A neutral Pb-on-Fe antisite (site 2 of 2) in PbFe2P4O14 [P-1] (42-atom cell) was studied in PBEsol (remark: not the ground state), where its computed widest gap near the Fermi level equals 0.475 eV and its computed gap between filled and empty levels equals 0.029 eV.